WC (space group P4/nmm) | RPA@r2SCAN | formation enthalpy 0.22 eV/atom; vs experiment: WC (P-6m2): formation enthalpy = -40.2 kJ/mol (298 K)
Cu7S5SeTe (space group R3m), at 3 GPa | PBEsol | volume per atom 17.5 Å³ per atom
Ni7CuN2 (space group P4/mmm) | SevenNet-l3i5 (machine-learned potential) | volume per atom 10.2 Å³ per atom
Mg4Cd3Se5Te2 (space group R3m) | SevenNet-l3i5 (machine-learned potential) | softest optical mode frequency at q = 0 (negative if unstable) 27.39 cm-1